Simulation summary

We ran GGA-PBEsol on a neutral vacant Ag site (VAg) (site 5 of 5) in Ag<sub>4</sub>In [P-6m2] (In-rich environment, 40 atoms per supercell) and found that its E<sub>f</sub> is 1.1 eV.